Calculated properties

As₂Ca₄Cd₂Se₃ [P3̄m1]; r2SCAN+rVV10; theoretical electronic band gap: 1.51 eV
Mg2HfV2O6 [Pnma]; r2SCAN+U; atomic volume: 10.7 Å³ per atom
MgRhSn₂ [Pnma]; r2SCAN; elastic shear modulus: 33 GPa; E: 87 GPa
CoGaMn₂ [Imm2]; r2SCAN; heat of formation: -0.24 eV/atom
B₂InO₆Sc [R3̄]; r2SCAN; atomic volume: 10.2 Å³ per atom
AsIrZr [Pnma]; r2SCAN; magnetic moment per atom: 0.00 μ_B/atom
ZrTaC2 [P63/mmc], (10-11) surface; r2SCAN; work function φ: 3.80 eV
ordered In₀.₅Al₀.₅F₃ [Fm3̄m]; r2SCAN; ρ_calc: 3.67 g/cc; energy relative to competing phases: 20 meV/atom; E_coh: 4.73 eV/atom
Ru₄Sc₂TaZr [P4/mmm]; r2SCAN; theoretical electronic band gap: 0.00 eV
FrIr2B2 [I4/mmm]; r2SCAN+rVV10; B0: 76 GPa
PPt₈Se₇ [R3m]; r2SCAN; B0: 53 GPa
LiCa3CuO6 [R-3c]; r2SCAN; magnetic moment per atom: 0.00 μ_B/atom
BiKPb₂S₂Se₂ [C2/m]; QSGW with the vertex; Eg (QSGW with vertex corrections): 1.65 eV; vertex-corrected QSGW direct band gap: 1.77 eV
Be₇Dy₆Ni₁₆ [Fm3̄m]; r2SCAN; B0: 122 GPa
B₂Co₂CrW(120) surface [Pmn2₁]; r2SCAN; surface energy per unit area: 3.05 J m⁻²
Ti3Al25 [R-3m]; r2SCAN; atomic volume: 15.8 Å³ per atom